CHGNet 0.3.0 (machine-learned potential) run on YP (Fm-3m) finished: B0 = 89 GPa
MACE-MPA-0 (machine-learned potential) run on LuInGa2O6 (P-3m1), lattice fixed to that of ScInGa2O6 finished: B0 = 189 GPa
MACE-MPA-0 (machine-learned potential) run on PdCoNi (P-6m2) finished: B0 = 171 GPa
MACE-MPA-0+D3(BJ) (machine-learned potential) run on ZrSSe (P3m1) finished: B0 = 35 GPa